1. YbCuSb2 in P4/nmm: r²SCAN 450 nm reflectance 36 %, 550 nm reflectance 38 %, 633 nm reflectance 58 %, 650 nm reflectance 59 %
2. Mn2ZnN in C2/m: r²SCAN maximum spin moment within an atomic sphere 3.13 Bohr magnetons
3. Hf2InSb3 in P-4m2: HSE calculated energy gap 0.00 eV
4. C12H10Hg in P2_1/c: r2SCAN + SOC valence-band spin splitting Δv 0.00 meV, valence-band spin-splitting coefficient α 0.00 eV Å, conduction-band spin splitting 0.00 meV, spin-splitting strength α in the conduction band 0.00 eV Å
5. ScZr3Ti2 in P-62m: r²SCAN Zr quadrupolar coupling constant CQ (absolute value) 16.1 MHz, highest pure quadrupole resonance frequency of zirconium 4.64 MHz, Vzz(Ti) 0.60 ×10²¹ V/m², Ti-site field-gradient asymmetry parameter 0.00, Ti quadrupolar coupling constant CQ (absolute value) 3.56 MHz, highest pure quadrupole resonance frequency of titanium 0.762 MHz
6. MnPt9Zn2 in P4/mmm: r²SCAN atomic volume 14.8 Å^3/atom
7. C8H8N4O2S in Cc: r2SCAN+rVV10 effective mass of holes in the b direction 0.89 m_0
8. Mg5Pd6In in Immm: r²SCAN DOS(EF) 0.37 per eV per atom